Computed values

At the DFT (r2SCAN) level, Ca6IrAu2 in P21/c shows an iridium electric field gradient (Vzz) of 4.32 ×10²¹ V/m², an EFG asymmetry parameter η at the Ir site of 0.32, an Ir NQCC (absolute value) of 85.3 MHz, a highest-frequency Ir NQR line of 43.4 MHz, a gold electric field gradient (Vzz) of 8.02 ×10²¹ V/m² and an EFG asymmetry parameter η at the Au site of 0.84.

At the r²SCAN with HSE06 band edges level, a Sn-on-Sb antisite in AlSnSbO6 in P-31c (under the most favorable growth conditions for the defect) (remark: further charges may be stable) shows a formation energy with the Fermi level at midgap of 1.59 eV.

According to DFT (r2SCAN), YMo2Fe2 in I4/mmm (remark: The state that began with all its spins parallel has lost its moments, and lies 16 meV per spin above this order in r2SCAN, which is far less than parallel spins do in the model. So its spins don't follow the model, and none of these values can be relied on) has a mean spins by Hirshfeld partitioning (Fe) of 1.20 μB.

According to r²SCAN+U, Ba2Fe3O8 in P-1 has a slope of Eg versus pressure of -5.8 meV/GPa, a theoretical band gap volume deformation potential of 0.51 eV, a theoretical direct-gap volume deformation potential aV of 0.36 eV and a relative change in magnetic moment per unit volumetric strain, (dM/M)/(dV/V) of 0.22.

At the r²SCAN with HSE06 band edges level, a Zn-on-N antisite in Zn4P6ON12 in I-43m (equilibrated with the crystal's decomposition phases) (remark: further charges may be stable) shows a ΔEf(q = +2) with the Fermi energy at the VBM of 0.45 eV.

At the r²SCAN + SOC level, MgFe2Rh3 in P4/mmm shows a magnetocrystalline anisotropy energy per unit volume of -0.22 MJ/m³ and a MAE of -0.057 meV per magnetic atom.

At the HSE06 + SOC level, holes in 21H-SiC in P3m1 shows an absolute Seebeck coefficient S(T = 600 K) at doping level N = 1e+18 cm⁻³ of 699 μV/K, an absolute Seebeck coefficient S(T = 600 K) at doping level N = 1e+19 cm⁻³ of 501 μV/K, an absolute Seebeck coefficient S(T = 600 K) at doping level N = 1e+20 cm⁻³ of 307 μV/K and an absolute Seebeck coefficient S(T = 600 K) at doping level N = 1e+21 cm⁻³ of 130 μV/K.

According to r²SCAN+rVV10, Cs3K2AuBi2 in R-3m has an Au NQCC (absolute value) of 609 MHz and a highest-frequency Au NQR line of 304 MHz.

According to r²SCAN+rVV10, Tl6MoBr12 in P-1 has a theoretical band gap of 0.0 eV.

According to r²SCAN+U, BaEuMgAs2 in Cmc21 has a paramagnetic Curie temperature θp of 3.6 K.

According to r²SCAN+U+rVV10 shifted to the HSE06 gap, Cs2CdCrBr6 in I4/mmm has a direct absorption coefficient at 589 nm of 4.4 per μm.

At the DFT (r2SCAN) level, V3CrMn4 in P4/mmm (remark: may be wrong, to judge by measurements) shows a T_MFA of 3780 K, a paramagnetic Curie temperature θp of -6210 K, a magnon bandwidth W of 890 meV, a spin stiffness D of 15800 meV Å² and an exchange stiffness A of 69 pJ/m.

At the DFT (r2SCAN) level, Y2Mo4O15 in P21/c (300 K) shows a wavenumber below which modes carry 90% of the heat in a polycrystal with 100 nm grains of 208 cm-1.

According to r²SCAN + SOC, Y2Fe2Si2B in C2/m has a magnetocrystalline anisotropy energy per unit volume of 0.12 MJ/m³ and a MAE of 0.042 meV per magnetic atom.

At the DFT (r2SCAN) level, LaAuOTe in Cmme shows a per-axis rms displacement of La atoms from equilibrium at 0 K of 0.034 angstrom, a per-axis rms displacement of Au atoms from equilibrium at 0 K of 0.043 angstrom, a per-axis rms displacement of O atoms from equilibrium at 0 K of 0.059 angstrom and a per-axis rms displacement of Te atoms from equilibrium at 0 K of 0.039 angstrom.

According to hybrid DFT (HSE06), a vacancy on the Sr sublattice in Sr2ZnSi2O7 in P-421m has a charge-state transition level (0/1−) referenced to the VBM of 0.91 eV and a charge-state transition level (0/1−) under the CBM of 4.91 eV.

According to DFT (r2SCAN), Y3InGa3 in C2/m has a magnetic moment of 0.0 Bohr magnetons per atom.

At the DFT (r2SCAN) level, Ag3AuSe3 in P-1 shows a gold electric field gradient (Vzz) of -34.0 ×10²¹ V/m², an EFG asymmetry parameter η at the Au site of 0.45, an Au NQCC (absolute value) of 450 MHz and a highest-frequency Au NQR line of 232 MHz.

According to r²SCAN + SOC, CB electrons in Lu2WO6 in P2/c (remark: The electrons are so heavy that they may hop rather than move in bands, which the calculation assumes) has a highest power factor normalised by the relaxation time at 900 K of 9.9 ×10¹⁰ W/(m K² s).

At the DFT (r2SCAN) level, CaFe2Ga9 in P6/mmm shows a paramagnetic Curie temperature θp of -6.1 K.

At the DFT (r2SCAN) level, La3IrAl3Ge2 in P-62m shows an Ir NQCC (absolute value) of 16.3 MHz and a highest-frequency Ir NQR line of 8.17 MHz.

According to HSE06 + SOC, free holes in NaB3H8 in Pmn21 has a highest power factor normalised by the relaxation time at 300 K of 11 ×10¹⁰ W/(m K² s), a highest power factor normalised by the relaxation time at 600 K of 21 ×10¹⁰ W/(m K² s) and a highest power factor normalised by the relaxation time at 900 K of 25 ×10¹⁰ W/(m K² s).

According to r²SCAN with HSE06 band edges, ScSi on F-terminated diamond(110) (remark: this method failed its lab check) has a Schottky barrier height for electrons of 2.02 eV and a Schottky barrier height for holes of 3.28 eV.

At the r²SCAN+U with HSE06's shift level, amorphous silicon aluminum lanthanum oxynitride (Al/(Si+Al+La) = 0.26, La/(Si+Al+La) = 0.08, N/(N+O) = 0.56) (remark: a learned potential made the glass) shows a theoretical optical band gap Eg from the Tauc plot of 4.817 eV and a refractive index at 633 nm of 1.881.

At the r²SCAN + SOC level, La2Co2In in Cmmm shows a m_orb(In) for M ∥ c of 0.002 μ_B and a μ_orb of In (spins ∥ a) of 0.001 μ_B.

According to r²SCAN + SOC, Sc6MnBi2 in P-62m has a magnetocrystalline anisotropy energy per unit volume of 0.17 MJ/m³ and a MAE of 0.23 meV per magnetic atom.

At the r²SCAN+rVV10 level, recoil-free γ-ray resonance absorption by gold-197 in Cs6AuH2Br3 in C2/m shows an Au quadrupole splitting of 0.25 mm/s, a gold electric field gradient (Vzz) of 2.12 ×10²¹ V/m² and an EFG asymmetry parameter η at the Au site of 0.80.

At the DFT (r2SCAN) level, CeThPt6 in P4/mmm shows an average Bader volume per Ce atom of 16.0 Å³, an average Bader volume per Th atom of 17.4 Å³ and an average Bader volume per Pt atom of 18.9 Å³.

At the r²SCAN + SOC level, CoNi5 in C2/m shows a Co orbital magnetic moment (spin quantization axis along [1 0 0.53]) of 0.093 μ_B and a Co orbital magnetic moment (spin quantization axis along [−0.01 0 1]) of 0.079 μ_B.

At the r²SCAN + SOC level, Zr6MnBi2 in P-62m shows a magnetocrystalline anisotropy energy per unit volume of 0.16 MJ/m³ and a MAE of 0.21 meV per magnetic atom.

At the r²SCAN + SOC level, CB electrons in CuAuTeSe3 in P21/m (remark: The undoped crystal's own electrons and holes change the coefficient by 10 μV/K or more up to 10¹⁹ per cm³ at 300 K, up to 10²⁰ at 600 K and up to 10²⁰ at 900 K, and the second set's often at heavier doping and lower temperature too. Those values hang on the gap, and on giving electrons and holes the same relaxation time. r2SCAN usually makes a gap too narrow. HSE06 gives these bands a gap of 0.37 eV) shows a highest power factor normalised by the relaxation time at 600 K of 11 ×10¹⁰ W/(m K² s) and a highest power factor normalised by the relaxation time at 900 K of 20 ×10¹⁰ W/(m K² s).

According to DFT (r2SCAN), a neutral vacancy on the La sublattice in LaScSi in I4/mmm (under lanthanum-rich conditions) has an unrelaxed E_form of 3.38 eV.